compound, space group, system, functional, remark, result
PtSeTe, P3m1, "(11-20) surface, 9.8 Å film", DFT (LDA), -, vacuum work function 4.99 eV
InGa3N4, P3m1, "C substituting for N (site 3 of 4), 25% C", PBE+D3(BJ), doubtful, total magnetic moment per cell 0.202 μB; largest on-site spin moment 0.097 μB
Co1 Ru1(110) surface, P4/mmm, 3.6 Å thin film, r²SCAN+rVV10, doubtful, net magnetic moment μ 1.31 μ_B/atom
SnGeSi2O8, P1, -, SevenNet-0+D3(BJ) (machine-learned potential), -, bulk modulus 18 GPa
sodium bismuth sulfide(112̄0) surface, R3̄m, 8.1 Å thin film, DFT-PBE, -, conduction band minimum below the vacuum level 2.97 eV
ordered InP₀.₅As₀.₅(112̄0) surface, R3m, 6.4 Å thin film, DFT-PBE, -, conduction band minimum below the vacuum level 4.42 eV
IrMoO5, Amm2, under +1.2% of biaxial strain in the (001) plane (on the ordered crystal's own axes), DFT-PBEsol, -, electronic density of states near the Fermi level (within about 0.4 eV) 0.326 states/eV per atom
LiAgCO3, P21, -, SevenNet-0 (machine-learned potential), -, ΔHf -1.34 eV/atom
Al12 Co1 Ru1, Amm2, "neutral vacancy on the aluminum sublattice (next to 9 Al and 2 Ru), supercell size: 28 atoms", DFT-PBE, -, electronic density of states near the Fermi level (within about 0.4 eV) 0.321 states/eV per atom
Al1 Mo6 Pt1, Pm3̄, "neutral vacancy on the molybdenum sublattice, vs. pure elements, 32 atoms/cell", DFT-PBEsol, -, formation enthalpy 3.19 eV
C1 K1 N1 S1, Pbcm, "oxygen dopant on a nitrogen site, 1-in-8 replacement", DFT-PBEsol, -, ΔE_sub -0.68 eV
Mo1 N2 Zr1, P6̄m2, -, PET-MAD-S 1.6 (machine-learned potential), -, arithmetic mean of the Voigt and Reuss shear moduli 144.7 GPa; Young's modulus E in the Hill approximation 362.8 GPa; elastic tensor component C11 435.1 GPa; elastic tensor component C12 179.0 GPa; elastic tensor component C13 121.0 GPa; elastic tensor component C33 499.5 GPa